Task: estimate the rev-vdW-DF2 result for Al(CH3)2 adsorbed on Mo(111).
Answer: longest aluminum-carbon bond length in the adsorbate 2.18 Å

Task: estimate the LAK on r2SCAN+rVV10 geometries result for γ-InSe in space group R3m with Ge on 6.25% of its In sites, N(Ge) = 1.1×10²¹ cm⁻³ (bulk layered crystal, periodic array of neutral dopants, site beside 3 Se and 1 In (in its layer's upper half, along z), at the undoped r2SCAN+rVV10 lattice, site symmetry 3m, no spin-orbit coupling) (remark: not checked against measurements; another form is close in energy, and other methods may prefer it; its carriers are neither clearly free nor bound; the conduction band edge is ill-defined).
Answer: doping-induced shift ΔE of the lowest sublevel of the split CB edge for minority-spin electrons -0.603 eV, spectral weight w of the lowest-lying sublevel of the minority-spin conduction-band edge 36 %, ΔE_CBM (doped − undoped, 2nd-lowest sublevel, minority spin) 0.174 eV and minority-spin spectral weight of the second-lowest level of the split conduction band edge 59 %

Q: What does transition-state theory with Eckart tunneling on ωB97M-V//ωB97X-D3(BJ) give for the gas-phase ligand-exchange reaction TaBr5 + BCl3 → TaBr4Cl + BBrCl2 (remark: not checked against measurements)?
A: The common logarithm of the limiting high-pressure reaction probability per collision at 100 °C is -6.8, the common logarithm of the limiting high-pressure reaction probability per collision at 200 °C is -6.5, the common logarithm of the limiting high-pressure reaction probability per collision at 300 °C is -6.3 and the common logarithm of the limiting high-pressure reaction probability per collision at 400 °C is -6.2.

Q: What does r2SCAN+rVV10 give for initially bare Si(111), with adatoms and rest atoms (2×2), after adsorbing 2.0 HBr per nm² (1.53 nm² cell) (remark: a rebuilt layer, which a real surface needn't reach; from a provisional projection)?
A: The average ICOHP of the H-Si bonds for added H coordinated to 1 Si is -5.97 eV and the average H–Si ICOBI of added H atoms coordinated to 1 Si is 0.94.

Task: estimate the DD-PBE0 on r2SCAN+rVV10 geometries result for BaTiO3 perovskite, 1 Ba replaced by K and 1 Ti replaced by Ta, 8 formula units (one quasi-random cell, stress-free, space group Cm) (remark: not checked against measurements).
Answer: calculated energy gap 3.78 eV

Q: What does r2SCAN+rVV10 give for the reaction C2H5* → C2H5(g) (desorption of a radical) at a surface Ga atom on otherwise clean GaAs(111)A-2×2 (a neighbouring As bears nothing, 1.66 nm² cell) (remark: not checked against measurements)?
A: The energy cost of desorption is 1.35 eV.

Q: What does r2SCAN meta-GGA give for an H on metal at an O vacancy holding one H (charge +1) in a-InGaZnO (In:Ga:Zn = 2:1:2) (remark: such values missed their lab check, which had only other elements; a learned potential made the glass; some sites include a lasting rearrangement of the glass)?
A: The mean abs(C_Q) of ²H over 3 sites coordinated by 2 Zn is 0.053 MHz.

Q: What does rev-vdW-DF2 give for a parallel bilayer of MoSi2N4 sliding from AbBcBbA BcCaCcB to AbBcBbA CaAbAaC stacking (at +2% biaxial strain, sites lettered from the bottom, anions in capitals) (remark: not checked against measurements)?
A: The lattice const. (fixed to the 1L value at this strain) is 2.962 Å, the change in the electrostatic potential offset (upper vacuum plateau minus lower) is -338.7 mV, the 2D switchable OOP polarization (half the absolute change in dipole moment per area) is 1.500 pC/m, the max. interlayer shear stress is 518 MPa, the C11 component of the monolayer's 2D stiffness tensor is 475.3 N/m and the C12 component of the monolayer's 2D stiffness tensor is 120.3 N/m.